formula  space group  system  method  remark  peak relaxation-time-normalized power factor at room temperature [×10¹⁰ W/(m K² s)]  peak relaxation-time-normalized power factor at 600 K [×10¹⁰ W/(m K² s)]  peak relaxation-time-normalized power factor at 900 K [×10¹⁰ W/(m K² s)]
Ba<sub>3</sub>As<sub>2</sub>P  #189  negative charge carriers (e⁻)  HSE06 with spin–orbit coupling  -  4.5  15  28
SrCu4As2  R-3m  electrons  r2SCAN with spin–orbit coupling  The undoped crystal's own electrons and holes change the coefficient by 10 μV/K or more up to 10²¹ per cm³ at 300 K, up to 10²¹ at 600 K and up to 10²¹ at 900 K, and the second set's often at heavier doping and lower temperature too. Those values hang on the overlap, and on giving electrons and holes the same relaxation time. r2SCAN can close a real gap. HSE06 gives these bands no gap  3.0  6.4  7.8
Ba<sub>3</sub>Ge<sub>2</sub>B<sub>6</sub>O<sub>16</sub>  #2  holes in the valence band  HSE06 with spin–orbit coupling  The holes are so heavy that they may hop rather than move in bands, which the calculation assumes  5.9  5.9  5.3
La2Si2O7  C2/m  holes  HSE06 with spin–orbit coupling  -  13  20  21
CrB-type VB  Cmcm  electrons  r2SCAN with spin–orbit coupling  The undoped crystal's own electrons and holes change the coefficient by 10 μV/K or more up to 10²¹ per cm³ at 300 K, up to 10²¹ at 600 K and up to 10²¹ at 900 K, and the second set's often at heavier doping and lower temperature too. Those values hang on the overlap, and on giving electrons and holes the same relaxation time. r2SCAN can close a real gap. HSE06 gives these bands no gap  12  33  47
Ag2CuVTe4  P-42m, No. 111  hole transport  r2SCAN with spin–orbit coupling  The undoped crystal's own electrons and holes change the coefficient by 10 μV/K or more up to 10¹⁸ per cm³ at 600 K and up to 10¹⁹ at 900 K, and the second set's often at heavier doping and lower temperature too. Those values hang on the gap, and on giving electrons and holes the same relaxation time. r2SCAN usually makes a gap too narrow  6.9  21  35
β-magnesium silver antimonide  -  holes in the valence band  r2SCAN with spin–orbit coupling  The undoped crystal's own electrons and holes change the coefficient by 10 μV/K or more up to 10²¹ per cm³ at 300 K, up to 10²¹ at 600 K and up to 10²¹ at 900 K, and the second set's often at heavier doping and lower temperature too. Those values hang on the overlap, and on giving electrons and holes the same relaxation time. r2SCAN can close a real gap. HSE06 gives these bands no gap  0.85  4.6  11
uranyl metaborate (UB<sub>2</sub>O<sub>6</sub>)  #15  negative charge carriers (e⁻)  r2SCAN with spin–orbit coupling  The electrons are so heavy that they may hop rather than move in bands, which the calculation assumes  1.4  1.5  1.4
Al<sub>2</sub>BaSi<sub>2</sub>  #62  negative charge carriers (e⁻)  r2SCAN with spin–orbit coupling  The undoped crystal's own electrons and holes change the coefficient by 10 μV/K or more up to 10²⁰ per cm³ at 300 K, up to 10²⁰ at 600 K and up to 10²⁰ at 900 K, and the second set's often at heavier doping and lower temperature too. Those values, of which some even have their sign reversed, hang on the overlap, and on giving electrons and holes the same relaxation time. r2SCAN can close a real gap. HSE06 gives these bands no gap  3.6  9.8  16
Mo<sub>2</sub>V<sub>2</sub>O<sub>11</sub>  #166  negative charge carriers (e⁻)  r2SCAN with spin–orbit coupling  The undoped crystal's own electrons and holes change the coefficient by 10 μV/K or more up to 10¹⁹ per cm³ at 900 K, and the second set's often at heavier doping and lower temperature too. Those values hang on the gap, and on giving electrons and holes the same relaxation time. r2SCAN usually makes a gap too narrow. HSE06 gives these bands a gap of 1.74 eV  13  38  55
cesium hypophosphite (CsH<sub>2</sub>PO<sub>2</sub>)  #62  negative charge carriers (e⁻)  HSE06 with spin–orbit coupling  -  13  31  47
C5H4Cl2Cu3N3  P21/m  electrons  HSE06 with spin–orbit coupling  -  6.0  10  12